Computed values

When Cd on Ga's site in luzonite Ga3AlAs4 (space group P-43m) (an ordered alloy) is calculated with r2SCAN, the r_min(Cd–As), charge state q = -1 is 2.59 Å and the displacement of Cd from the lattice site in charge state -1 is 0.00 Å.